Crystal  Space group  System  Theory  Remark  Result
MoPt₃Cu₂  P4/mmm, tetragonal  -  PET-MAD-S 1.6 (machine-learned potential)  -  volume per atom 14.1 Å^3/atom
CsHHfF₆  P1, triclinic  -  HSE12  without LO-TO splitting  maximum zone-center phonon frequency (no LO-TO splitting) 1733 cm^-1
ordered In₀.₇₅Al₀.₂₅Bi  Pm, monoclinic  -  DFT (r2SCAN)  -  calculated density 6.796 g/cm³; nearest-neighbor distance averaged over all atoms 2.842 Å; cell parameter a 7.733 Å; b-axis length 4.692 Å; c-axis lattice parameter 8.132 Å; β angle of the conventional unit cell 90.01 °
HfTiNbIn  P4mm, tetragonal  -  DFT (r2SCAN)  -  lowest ω_opt(Γ) (< 0 if imaginary) 115.9 cm^-1
CaRuNiO6  P312  on the lattice of BaRuNiO6  LDA+U  -  DOS near EF (about ±0.2 eV) 0.465 states/eV per atom; degree of spin polarisation around EF 62.64 %; largest atomic spin magnetic moment 0.983 Bohr magnetons
Mg₂ZrAu₄Ge  P4/mmm, tetragonal  at the lattice parameters of Mg₂ZrRh₄Ge  rVV10  -  calculated band gap 0.00 eV
Hf₃ScTi₄Sb₄  I4mm, tetragonal  -  hybrid DFT (HSE06)  -  formation enthalpy -0.68 eV atom⁻¹
Cd2SeTe  P3m1  -  PBE0+SOC  -  calculated band gap 1.39 eV
Sn5Ge4Si  R3m  -  MACE-MPA-0 (machine-learned potential)  -  formation enthalpy 0.10 eV atom⁻¹
Ti2VBi  P4/mmm  -  DFT (r2SCAN)  -  volume per atom 17.7 Å^3/atom
RbAgMg₂Sb₂  P4mm, tetragonal  -  hybrid DFT (HSE06)  -  DOS near EF (about ±0.4 eV) 0.116 states/eV per atom
Pt₂CuGa₂  P-3m1, trigonal  -  DFT (PBEsol)  -  B0 164 GPa
V₂NbC₂  C2/c, monoclinic  -  hybrid DFT (HSE06)  -  calculated band gap 0.00 eV
Rb₂K₂Na₄Se₃S  I4mm, tetragonal  -  r²SCAN+D4  doubtful: it includes the strain energy of another functional's geometry  energy of mixing ΔE_mix (reference states: RbKNa₂Se₂ and RbKNa₂S₂, both in space group P4mm) 3.658 meV atom⁻¹
In₄Sb₃Bi  Amm2, orthorhombic  -  DFT-LDA  -  volume per atom 34.5 Å^3/atom
Ba₂Ag  P-3m1, trigonal  -  SOGGA  without LO-TO splitting  maximum zone-center phonon frequency (no LO-TO splitting) 94 cm^-1
Hf3CN2  Immm  on the lattice of Hf3BN2  DFT (PBEsol)  without LO-TO splitting  maximum zone-center phonon frequency (no LO-TO splitting) 590 cm^-1
1T-TaTe2  P-3m1  -  vdW-DF-C09  -  lowest ω_opt(Γ) (< 0 if imaginary) 115.0 cm^-1
CsMg4Bi3  P4/mmm  -  PBEsol+D3(BJ)  -  volume per atom 30.8 Å^3/atom
Cs₂AgTaSe₄  Fddd, orthorhombic  uniaxial ε_[010] = +2%, ε⊥ = 0  DFT (PBEsol)  -  strain energy Es 0.862 meV atom⁻¹; σ_uniaxial (tensile > 0) 0.398 GPa
Ba3MgO4  Pm-3m  -  vdW-DF2  -  formation enthalpy -2.72 eV atom⁻¹
TiIrCuAl₆  P4mm, tetragonal  -  hybrid DFT (HSE06)  -  calculated band gap 0.00 eV
Ca2Zn2SiGe  P-6m2  -  DFT (PBEsol)  without LO-TO splitting  maximum zone-center phonon frequency (no LO-TO splitting) 314 cm^-1
Cs4Cu4TeSe3  Cm  -  DFT (r2SCAN)  doubtful  harmonic average of the effective mass of holes over crystal directions 0.584 m_e